Simulation summary

NbPt₄Se₈Te₂ (P3m1, no. 156), under biaxial strain of +0.8% in the (0001) plane
functional: HSE06+D3(BJ)
density of states within about 0.4 eV of the Fermi energy: 0.245 states/eV per atom

C₆H₅BrN₂ (P1̄, no. 2)
functional: LDA
remark: doubtful
directional harmonic mean hole mass ⟨1/mh*⟩⁻¹: 4.333 mₑ

BBr3 (P63/m), at 8 GPa
functional: r2SCAN+D3(BJ)
G_VRH: 24.16 GPa
Young's modulus (Voigt–Reuss–Hill average): 62.37 GPa
second-order elastic constant C11: 100.0 GPa
second-order elastic constant C12: 31.11 GPa
second-order elastic constant C13: 27.85 GPa

Au₄BiIn₂Sb (Amm2, no. 38), -1.6% [010] uniaxial strain
functional: PET-OMAD-S (machine-learned potential)
cell volume per atom: 21.6 Å³/atom